Simulation summary

Y4PtSn8 intermetallic in Pmm2 / r2SCAN / average Bader charge of Y: 1.60 e / average Bader charge of Pt: -1.59 e / average Bader charge of Sn: -0.60 e
SbClF10 in Pbcm / r²SCAN+rVV10 / average Bader charge of Sb: 3.40 e / average Bader charge of Cl: 2.28 e / average Bader charge of F: -0.57 e
Sr2Rh4InAs3 (strontium rhodium indium arsenide) in P-4m2 / r2SCAN / average Bader charge of Sr: 1.39 e / average Bader charge of Rh: -0.55 e / average Bader charge of In: 0.52 e / average Bader charge of As: -0.37 e
LaTiIr intermetallic in P4/nmm / r2SCAN / average Bader charge of La: 1.18 e / average Bader charge of Ti: 1.33 e / average Bader charge of Ir: -2.51 e
Fr2CoCrS4 in Fddd / r²SCAN+rVV10 / average Bader charge of Fr: 0.84 e / average Bader charge of Co: 0.79 e / average Bader charge of Cr: 1.29 e / average Bader charge of S: -0.94 e
Ni21Zn2B20 (nickel zinc boride) in I4/mmm / r2SCAN / average Bader charge of Ni: 0.21 e / average Bader charge of Zn: 0.39 e / average Bader charge of B: -0.26 e
Cs2SeI in I4/mmm / r²SCAN+rVV10 / average Bader charge of Cs: 0.79 e / average Bader charge of Se: -0.78 e / average Bader charge of I: -0.80 e
SrBePaN3 (strontium beryllium protactinium nitride) in P21/m / r2SCAN / average Bader charge of Sr: 1.51 e / average Bader charge of Be: 1.70 e / average Bader charge of Pa: 2.53 e / average Bader charge of N: -1.91 e